Simulation summary

- ZnPtBa(11-20) [P6_3/mmc], 6.6-Å-thick slab: r²SCAN mean NN distance 2.754 Å, vertical distance between the film's topmost and bottommost nuclei 4.477 Å, shortest nearest-neighbor distance 2.429 Å
- SrRh2SiGe [Cmme], Sb substituting for Si, 1 in 6: HSE06 density of states N(E) averaged over approximately EF ± 0.4 eV 0.383 states/eV per atom
- Si2Sb2Te3S3 [P1]: HSE06+D3(BJ) (remark: doubtful) extinction coefficient at 589 nm 0.815
- FeNa2Br4 [Cmmm], Se replacing Br (SeBr) (4-fold site), 1 of 16 replaced: r²SCAN+rVV10 calculated maximum gap around the Fermi energy 0.921 eV, calculated HOMO-LUMO gap 0.083 eV
- Co8Ge [I4/mmm], neutral C interstitial defect (C(i)), 27-atom supercell: LDA density of states N(E) averaged over approximately EF ± 0.4 eV 1.211 states/eV per atom, spin polarization around the Fermi energy -41.79 %, total magnetization of the cell 30.05 μ_B, largest local spin magnetic moment μ_spin 1.431 μ_B
- clinopyroxene InNaGe2O6, neutral Na-on-In antisite (NaIn), 40-atom cell, μi = μi(pure element): r²SCAN defect formation energy 4.9 eV
- PdRuSc2(110) [P4/mmm], 9.1-Å-thick slab: PET-MAD-S 1.6 (machine-learned potential) γ_surf 1.8 J m-2
- tetragonal barium molybdate(VI), Ga replacing Mo (GaMo), dopant: Ga, 12.5%: HSE06 calculated maximum gap around the Fermi energy 2.814 eV, calculated HOMO-LUMO gap 0.820 eV, total magnetization of the cell 3 μ_B, largest local spin magnetic moment μ_spin 0.652 μ_B [experiment: undoped BaMoO4 (scheelite, I41/a): optical gap = 4.5 eV (powder, ball-milled 5 h at 500 rpm, crystallite size 24 nm, UV-Vis absorption)]